monoclinic ordered InP0.75As0.25 in No. 6, Fe replacing In (Fe(In)) (site 1 of 8), sublattice concentration 1/16 by r2SCAN -> lattice constant a 7.249 Å, lattice constant b 4.182 Å, lattice constant c 13.73 Å, mean distance from the doped site to its 4 nearest neighbours 2.428 Å, change in volume per atom -1.520 %
Y3PdAl5 in P-62m, (10-10) surface, 6.0 Å film by SOGGA -> density of states within about 0.2 eV of the Fermi level 1.042 states/eV per atom
hexagonal Ti3InN2 in No. 194, neutral Ti on the In site (Ti(In)), 48-site supercell by LDA -> density of states within about 0.4 eV of the Fermi level 0.563 states/eV per atom
RbMnO6I in P312 by PBEsol -> largest spin moment on one atom 2.352 μB
V2Cl3Br3 in P-62m by PBEsol+DMFT -> largest lasting moment of a d shell in the paramagnet 1.970 μB, largest instantaneous moment of a d shell 2.291 μB
Sc4P3S in Cmmm by PET-MAD-S 1.6 (machine-learned potential) -> shear modulus (Hill average) 65.45 GPa, Young's modulus (Hill average) 159.0 GPa, highest zone-centre vibration of the computed cell 333.6 cm⁻¹, Poisson's ratio (Hill average) 0.214, longitudinal speed of sound in a polycrystal 7.259 km/s, transverse speed of sound in a polycrystal 4.377 km/s
tetragonal Nb3Si2 in No. 127, Ir replacing Nb (Ir(Nb)) (6-fold site), sublattice concentration 1/18 by rev-vdW-DF2 -> density of states within about 0.4 eV of the Fermi level 0.570 states/eV per atom
tetragonal Hf2Zr3C2N3 in No. 139, (110)-oriented surface, t_film = 4.6 Å by HSE12s -> density of states within about 0.2 eV of the Fermi level 0.354 states/eV per atom
tetragonal SrIr2As2 in No. 139 by PBEsol -> density of states within about 0.2 eV of the Fermi level 0.409 states/eV per atom, shear modulus (Hill average) 23.97 GPa, Young's modulus (Hill average) 66.62 GPa, elastic constant C11 205.8 GPa, elastic constant C12 96.99 GPa, elastic constant C13 63.98 GPa
monoclinic barium tungsten oxide (BaWO4) in No. 15, S replacing O (S(O)), sublattice concentration 1/16 by mBEEF (remark: doubtful: it includes the strain energy of another functional's geometry) -> substitution energy 3.20 eV
monoclinic MnPdO4 in No. 12, atomically thin sheet, 2-layer stack by r2SCAN (remark: not the ground state; doubtful) -> mean electron mass 1.60 m_e
trigonal Pb3Zr2TiO9 in No. 156, neutral Ti on the Pb site (Ti(Pb)) (site 2 of 3), 30-site supercell by r2SCAN -> mean outward shift of the defect site's first shell of neighbours -0.088 Å, largest shift of a host atom 0.111 Å
monoclinic TaNb6Mo2 in No. 12, (100)-oriented surface, t_film = 19.5 Å by WC -> work function 3.47 eV
orthorhombic Mg2Zn5Te7 in No. 44, neutral Te vacancy defect (Vac(Te)) (site 2 of 4), 28-atom simulation cell, with respect to the elemental phases by HSE06 (remark: doubtful: it includes the strain energy of another functional's geometry) -> defect formation energy 3.46 eV
orthorhombic MgSiN2 in Pna21, Pt substituting for Si, 1 in 8 by HLE16 -> net spin moment of the cell 2.001 μB, largest spin moment on one atom 0.761 μB
Ti2PtNiAl2 in P-6m2 by MACE-MPA-0 (machine-learned potential) -> bulk modulus 141 GPa